1. RbAg7Br12 in Im-3, #204: HSE06 largest absolute integrated magnetization in any Ag atomic sphere 0.24 μ_B, largest absolute integrated magnetization in any Br atomic sphere 0.19 μ_B
2. Tl2CuHgCl6 in C2/m, #12: HSE06 largest absolute integrated magnetization in any Cu atomic sphere 0.64 μ_B
3. RbNaCoBr4 in P21/m, #11: HSE06 largest absolute integrated magnetization in any Co atomic sphere 2.60 μ_B
4. TlCaUCl6 in P-31c, #163: HSE06 largest absolute integrated magnetization in any U atomic sphere 2.72 μ_B
5. Li2TlCeBr6 in R3, #146: HSE06 largest absolute integrated magnetization in any Ce atomic sphere 0.99 μ_B
6. CuGeF6 in P-1: HSE06 largest absolute integrated magnetization in any Cu atomic sphere 0.85 μ_B
7. K8Rh3O8 in C2/m, #12: HSE06 largest absolute integrated magnetization in any Rh atomic sphere 0.73 μ_B, largest absolute integrated magnetization in any O atomic sphere 0.16 μ_B
8. NaCa2VF8 in Cmmm, #65: HSE06 largest absolute integrated magnetization in any V atomic sphere 1.54 μ_B
9. Na5Os3O12 in P31m, #157: HSE06 largest absolute integrated magnetization in any Os atomic sphere 0.11 μ_B
10. ZnFeF5 in P-1: HSE06 largest absolute integrated magnetization in any Fe atomic sphere 4.12 μ_B
11. La3Tc2O10 in C2/m, #12: HSE06 largest absolute integrated magnetization in any Tc atomic sphere 0.22 μ_B
12. K4MnCl6 in Im-3m: HSE06 largest absolute integrated magnetization in any Mn atomic sphere 4.51 μ_B
13. SrCe4S8 in C2/m, #12: HSE06 largest absolute integrated magnetization in any Ce atomic sphere 0.97 μ_B
14. CeFeBr6 in P-31m: HSE06 largest absolute integrated magnetization in any Fe atomic sphere 3.67 μ_B
15. MgZn2Fe3O8 in R-3m, #166: HSE06 largest absolute integrated magnetization in any Fe atomic sphere 3.91 μ_B, largest absolute integrated magnetization in any O atomic sphere 0.26 μ_B
16. K2PbMnI6 in R-3, #148: HSE06 largest absolute integrated magnetization in any Mn atomic sphere 4.62 μ_B
17. double perovskite LiPr2IrO6: HSE06 (remark: 4f moments left out) largest absolute integrated magnetization in any Ir atomic sphere 0.89 μ_B, largest absolute integrated magnetization in any O atomic sphere 0.18 μ_B
18. GaTi4Se8 in R-3m, #166: HSE06 largest absolute integrated magnetization in any Ti atomic sphere 0.29 μ_B
19. A-site-ordered perovskite ErCu3Fe4O12: HSE06 (remark: 4f moments left out) largest absolute integrated magnetization in any Fe atomic sphere 3.97 μ_B
20. MgMn2V2O8 in Amm2, #38: HSE06 largest absolute integrated magnetization in any Mn atomic sphere 4.16 μ_B
21. Mn6O11F in Amm2, #38: HSE06 largest absolute integrated magnetization in any Mn atomic sphere 3.11 μ_B
22. LiCrAmF6 in P21/c, #14: HSE06 largest absolute integrated magnetization in any Am atomic sphere 5.94 μ_B, largest absolute integrated magnetization in any Cr atomic sphere 2.73 μ_B
23. manganese tetrafluoride in Pnma, #62: HSE06 largest absolute integrated magnetization in any Mn atomic sphere 2.38 μ_B
24. RbCoFeCl6 in C2, #5: HSE06 largest absolute integrated magnetization in any Fe atomic sphere 4.12 μ_B, largest absolute integrated magnetization in any Co atomic sphere 2.69 μ_B, largest absolute integrated magnetization in any Cl atomic sphere 0.14 μ_B
25. Ni5PdSe8 in F-43m, #216: HSE06 largest absolute integrated magnetization in any Ni atomic sphere 1.19 μ_B, largest absolute integrated magnetization in any Pd atomic sphere 0.41 μ_B, largest absolute integrated magnetization in any Se atomic sphere 0.14 μ_B
26. Cs2AuI4 in P4/mmm: HSE06 largest absolute integrated magnetization in any Au atomic sphere 0.27 μ_B, largest absolute integrated magnetization in any I atomic sphere 0.10 μ_B
27. Cs3CoO3 in Cmcm, #63: HSE06 largest absolute integrated magnetization in any Co atomic sphere 2.72 μ_B, largest absolute integrated magnetization in any O atomic sphere 0.34 μ_B
28. V4O5(PO4)2 in P1, #1: HSE06 largest absolute integrated magnetization in any V atomic sphere 0.78 μ_B, largest absolute integrated magnetization in any O atomic sphere 0.12 μ_B
29. Tutton salt Tl2Ni(SeO4)2·6H2O: HSE06 largest absolute integrated magnetization in any Ni atomic sphere 1.74 μ_B
30. strontium nickel niobate in P-3m1, #164: HSE06 largest absolute integrated magnetization in any Ni atomic sphere 1.72 μ_B
31. Tl2CuF4 in I4/mmm, #139: HSE06 largest absolute integrated magnetization in any Cu atomic sphere 0.81 μ_B
32. Ni3Ti(PO4)4 in Pm, #6: HSE06 largest absolute integrated magnetization in any Ni atomic sphere 1.70 μ_B, largest absolute integrated magnetization in any O atomic sphere 0.14 μ_B